* Hf3Y2Lu2O12 in P-1, No. 2: GGA-PBE total magnetic moment per atom 0.00 μ_B/atom
* Na4CO4 in I-42m, No. 121: r²SCAN total magnetic moment per atom 0.00 μ_B/atom
* TiZr2GeO8 in I-42m, No. 121: r²SCAN total magnetic moment per atom 0.00 μ_B/atom
* Cu3Pt2Ca in P6/mmm, No. 191: r²SCAN total magnetic moment per atom 0.00 μ_B/atom
* Pb2CdF6 in P-3m1: HSE total magnetic moment per atom 0.00 μ_B/atom
* Sm3InC in Pm-3m: r²SCAN (remark: 4f moments left out) total magnetic moment per atom 0.00 μ_B/atom
* Tb4MnNi3Si4 in Pm: r²SCAN (remark: 4f moments left out) total magnetic moment per atom 0.00 μ_B/atom
* Ru2AcAs2 in I4/mmm, No. 139: r²SCAN total magnetic moment per atom 0.00 μ_B/atom
* RhLa2I2 in R-3m, No. 166: r2SCAN+D3 total magnetic moment per atom 0.00 μ_B/atom
* NaGaS2 in I-42d: r²SCAN total magnetic moment per atom 0.00 μ_B/atom
* Mg2Pb6Ge11O30 in R-3, No. 148: r2SCAN+rVV10 total magnetic moment per atom 0.00 μ_B/atom
* AgLuSe2 in P-3m1, No. 164: r²SCAN total magnetic moment per atom 0.00 μ_B/atom
* Ga2Co2Ge in P-4c2, No. 116: GGA-PBE total magnetic moment per atom 0.00 μ_B/atom
* Cu2GdCaGe2 in P-3m1, No. 164: r²SCAN total magnetic moment per atom 1.18 μ_B/atom
* DyRbSe4 in P4/nbm, No. 125: r²SCAN (remark: 4f moments left out) total magnetic moment per atom 0.00 μ_B/atom
* LiTiCu2 in P4/nmm: r²SCAN total magnetic moment per atom 0.00 μ_B/atom